We ran DFT (PBE) on Ti2N2O (Cc) (-1.2% biaxial strain in the (001) plane) (remark: doubtful) and found that its hole conductivity effective mass (directional harmonic mean) is 1.179 mₑ. When AlGa$_{7}$P$_{3}$As$_{5}$ (Pm) (ε$_{biax}$ = -1% in the (001) plane) is calculated with HSE06@PBE, the computed lowest direct bandgap is 1.883 eV. We ran SCAN on NbHf$_{2}$TiO$_{8}$ (P2) and found that its total magnetic moment per atom is 0.08 μB/atom. We ran PBEsol+U on SrEuMg4Sb4 (P2/m) (remark: doubtful) and found that its average electron effective mass is 0.27 mₑ. We ran DFT (PBE) on Ge$_{2}$SSe (Pmmn) and found that its softest optical mode frequency at q = 0 (negative if unstable) is -112.0 cm^-1. When antiperovskite NiFe$_{3}$N is calculated with DFT (PBEsol), the total magnetic moment per atom is 1.52 μB/atom. Experimentally, it has a saturation moment per atom of 1.44 μB. When α-AlLi$_{3}$H$_{6}$ (+3% strain along the [0001] axis, no transverse cell relaxation) is calculated with DFT (PBEsol), the softest optical mode frequency at q = 0 (negative if unstable) is 184.2 cm^-1, the relative permittivity ε$_{r}$ (electronic contribution, averaged over directions) is 3.946, the directionally averaged long-wavelength refractive index is 1.986 and the birefringence Δn (n$_{e}$ − n$_{o}$) is -0.034. We ran rev-vdW-DF2 on NbZrHfSe$_{6}$ (P3m1) and found that its formation energy per atom is -1.16 eV per atom. When Ti$_{3}$ZrO$_{8}$ (C2/m) (at p = 6 GPa) is calculated with DFT (PBE), the atomic volume is 10.9 A^3/atom. We ran r2SCAN+SOC on TiSnPb$_{2}$O$_{6}$ (Fm$\bar{3}$m) (at p = 3 GPa) and found that its polycrystalline shear modulus in the Voigt-Reuss-Hill approximation is 57.36 GPa, its isotropic Young's modulus in the Voigt–Reuss–Hill (VRH) scheme is 156.7 GPa, its C$_{11}$ is 325.9 GPa, its C$_{12}$ is 129.2 GPa and its C$_{44}$ is 39.35 GPa. We ran WC on MoW$_{3}$N$_{4}$ (Pmm2) (ε$_{biax}$ = +1.6% in the (100) plane) and found that its computed E$_{gap}$ is 0.00 eV. When HfTaC2 (P4/mmm) is calculated with r2SCAN meta-GGA, the C$_{13}$ is 127.8 GPa, the C$_{33}$ is 641.6 GPa, the C$_{44}$ is 201.2 GPa, the Poisson's ratio (Voigt–Reuss–Hill average) is 0.204, the polycrystalline longitudinal sound velocity is 6.587 km/s and the transverse acoustic velocity v$_{T}$ in polycrystalline form is 4.019 km/s. We ran DFT-LDA on SnSiC$_{2}$ (P3m1) and found that its bulk modulus is 180 GPa. When Nb$_{2}$Hg (P6$_{3}$/mmc) is calculated with DFT (PBEsol), the atomic volume is 18.2 A^3/atom. We ran DFT (PBEsol) on ZnNa$_{2}$Br$_{4}$ (Pnma) and found that its longest Na bond length in the first coordination shell is 3.000 Å. We ran PET-OMat-S (machine-learned potential) on SrLi$_{2}$SiO$_{4}$ (P3$_{1}$21) (at p = 10 GPa) and found that its atomic volume is 10.6 A^3/atom.